amorphous In-Ga oxide (In:Ga = 1:2), O atom (bonded to 3 Ga; 2.95 Å from the defect) at interstitial H (charge -1; as a hydroxyl; nearest metals Ga at 2.4 Å, Ga at 2.6 Å, In at 2.7 Å, Ga at 2.9 Å and In at 2.9 Å) by r2SCAN meta-GGA (remark: not checked against measurements; a learned potential made the glass; metals trap two of the electrons, and in HSE06 such forms are almost never as stable as charge +1; includes a lasting rearrangement of the glass; without the cell's charged background, about 0.2 eV higher per unit of positive charge; with the core hole its sign may differ) => initial-state O 1s core-level binding energy shift relative to the O average in the defect-free film 0.07 eV, ΔE$_B$(O 1s, initial state) with respect to the same site in the defect-free cell 0.53 eV
a-GaZnO (Ga:Zn = 5:1), O atom (bonded to 2 Ga and 1 Zn; 2.87 Å from the defect) at an O vacancy holding one H (charge -1; as H on metal; the missing O was bonded to 3 Ga; nearest metals Ga at 1.6 Å, Ga at 1.7 Å, Ga at 2.2 Å, Ga at 3.2 Å and Ga at 3.3 Å) by r2SCAN meta-GGA (remark: not checked against measurements; a learned potential made the glass; metals trap two of the electrons; without the cell's charged background, about 0.2 eV higher per unit of positive charge; with the core hole its sign may differ) => initial-state O 1s core-level binding energy shift relative to the O average in the defect-free film -0.27 eV, ΔE$_B$(O 1s, initial state) with respect to the same site in the defect-free cell -0.11 eV
amorphous In-Ga-Zn oxide (In:Ga:Zn = 2:1:3), O atom (neighbours Ga at 1.84 Å (which has 4 O), In at 2.13 Å (5 O), In at 2.15 Å (5 O); 2.36 Å from the defect) at an O vacancy (charge 0; the missing O was bonded to 1 In, 1 Ga and 2 Zn; nearest metals Zn at 1.6 Å, Zn at 1.6 Å, In at 2.0 Å, Ga at 2.3 Å and Zn at 3.3 Å) by r2SCAN meta-GGA (remark: not checked against measurements; a learned potential made the glass; with the core hole its sign may differ) => initial-state O 1s core-level binding energy shift relative to the O average in the defect-free film 0.16 eV, ΔE$_B$(O 1s, initial state) with respect to the same site in the defect-free cell 0.69 eV
melt-quenched amorphous InGaZnO$_4$ (quench rate 3 K/ps), O atom (bonded to 3 Ga; 3.09 Å from the defect) at an O vacancy holding one H (charge -1; as H on metal; the missing O was bonded to 2 In and 1 Zn; nearest metals In at 1.8 Å, In at 1.9 Å, Zn at 2.2 Å, Ga at 3.3 Å and Zn at 3.5 Å) by r2SCAN meta-GGA (remark: not checked against measurements; a learned potential made the glass; it may ionize in a larger cell; metals trap two of the electrons, and in HSE06 such forms are almost never as stable as charge +1; without the cell's charged background, about 0.2 eV higher per unit of positive charge; with the core hole its sign may differ) => initial-state O 1s core-level binding energy shift relative to the O average in the defect-free film 0.36 eV, ΔE$_B$(O 1s, initial state) with respect to the same site in the defect-free cell 0.03 eV
amorphous-phase Ga$_2$O$_3$, O atom (bonded to 3 Ga; 1.70 Å from the defect) at interstitial H (charge +1; as a hydroxyl; nearest metals Ga at 2.4 Å, Ga at 2.4 Å, Ga at 2.5 Å, Ga at 2.5 Å and Ga at 2.6 Å) by r2SCAN meta-GGA (remark: not checked against measurements; a learned potential made the glass; without the cell's charged background, about 0.2 eV higher per unit of positive charge; with the core hole its sign may differ) => initial-state O 1s core-level binding energy shift relative to the O average in the defect-free film 0.25 eV, ΔE$_B$(O 1s, initial state) with respect to the same site in the defect-free cell 0.45 eV